Computed values

## CuPd₂Sc₃ (P-3m1, no. 164), at the lattice parameters of Sc₃Au₂Cu
DFT-r2SCAN results
mean density of states in a window of roughly ±0.4 eV centred on EF: 0.692 states/eV per atom
Voigt–Reuss–Hill shear modulus: 32.90 GPa
Hill-averaged Young's modulus: 87.59 GPa
C11: 132.0 GPa
C12: 65.33 GPa
C13: 62.84 GPa

## ordered Mg₀.₅Cd₀.₅In₂Se₄ (R3m, no. 160)
DFT-r2SCAN results
enthalpy of formation: -0.79 eV per atom

## GaNiTa (P-62m, no. 189)
rSCAN results
remark: doubtful: it includes the strain energy of another functional's geometry
enthalpy of formation: -0.36 eV per atom

## BiFeO₄ (I4₁/a, no. 88), pressure: 6 GPa
r²SCAN-L results
total magnetic moment per atom: 0.50 μ_B/atom

## InGa2TeSe2 (P3m1), -2% biaxial strain in the (0001) plane
evGW@r²SCAN results
calculated smallest valence-to-conduction band gap at the same k-point: 1.777 eV

## La₄SbP₂Te (P2/m, no. 10)
DFT-PBEsol results
mean density of states in a window of roughly ±0.2 eV centred on EF: 0.331 states/eV per atom
Voigt–Reuss–Hill shear modulus: 38.43 GPa
Hill-averaged Young's modulus: 97.27 GPa
ν_VRH: 0.266
longitudinal sound velocity vl (polycrystalline): 4.458 km/s
shear sound speed (polycrystalline): 2.519 km/s

## Ag2MgSiS2Se2 (C2)
PET-MAD-S 1.6 (machine-learned potential) results
enthalpy of formation: -0.69 eV per atom

## AuPd2AgSn2 (P3m1), on the lattice of AuPd2NiSn2
AM05 results
mean density of states in a window of roughly ±0.2 eV centred on EF: 0.285 states/eV per atom